Calculated properties

compound; system; functional; average bond length of Ga [angstrom]
monoclinic (P21/c) ZrO2 with Ga on 6.25% of the cation sites and compensating vacancies on 1.56% of the O sites; clamped to the polar phase's (001) plane at +3% biaxial strain, in its own lowest orientation, one quasi-random Zr30Ga2O63 cell; r²SCAN+rVV10; 1.971